{"compound": "pre-reactive complex in the gas-phase reaction of IrF6 with CH3C(O)OH forming Ir(CH3C(O)O)F5 and HF", "system": "quartet spin state", "method": "PW6B95-D3(BJ)//ωB97X-D3(BJ)", "remark": "not checked against measurements; strong spin-orbit coupling is left out", "H(298 K) − ΣH(free reactants, 298 K) [kJ/mol]": 11.7}
{"compound": "the reactant complex of the gas-phase protolysis MoCl4 + PH3 → Mo(PH2)Cl3 + HCl", "system": "triplet", "method": "r2SCAN-D4//ωB97X-D3(BJ)", "remark": "not checked against measurements", "H(298 K) − ΣH(free reactants, 298 K) [kJ/mol]": -63.2}
{"compound": "product complex of the gas-phase silylation Ni(CH2CHCH2)Cp + Si2Cl6 → Ni(SiCl3)Cp + SiCl3CH2CHCH2", "system": "total electron spin 0", "method": "PW6B95-D3(BJ)//ωB97X-D3(BJ)", "remark": "not checked against measurements", "H(298 K) − ΣH(free reactants, 298 K) [kJ/mol]": -112.9}
{"compound": "prereaction complex for gas-phase formation of RuF2(CO)3 and HCl from RuClF(CO)3 and HF by protonolysis", "system": "total electron spin 0", "method": "ωB97M-V//ωB97X-D3(BJ)", "remark": "not checked against measurements", "H(298 K) − ΣH(free reactants, 298 K) [kJ/mol]": -92.6}
{"compound": "exit-channel complex of the gas-phase InH2F + BH3 → InH3 + BH2F ligand exchange", "system": "total electron spin 0", "method": "r2SCAN-D4//ωB97X-D3(BJ)", "remark": "not checked against measurements", "H(298 K) − ΣH(free reactants, 298 K) [kJ/mol]": -137.7}
{"compound": "the product complex of the gas-phase oxygen transfer IrCp + N2O → IrOCp + N2", "system": "triplet", "method": "PW6B95-D3(BJ)//ωB97X-D3(BJ)", "remark": "not checked against measurements; strong spin-orbit coupling is left out", "H(298 K) − ΣH(free reactants, 298 K) [kJ/mol]": -353.9}
{"compound": "product complex of the gas-phase protolysis Ru(C2H5)Cp(CO)2 + PH3 → Ru(C2H5)(PH2)(CO)2 + CpH", "system": "total electron spin 0", "method": "PW6B95-D3(BJ)//ωB97X-D3(BJ)", "remark": "not checked against measurements", "H(298 K) − ΣH(free reactants, 298 K) [kJ/mol]": 87.7}
{"compound": "the reactant complex of the gas-phase abstraction AlH(CH3)2 + Br → Al(CH3)2 + HBr", "system": "doublet", "method": "PBE0-D3(BJ)//ωB97X-D3(BJ)", "remark": "not checked against measurements", "H(298 K) − ΣH(free reactants, 298 K) [kJ/mol]": -136.8}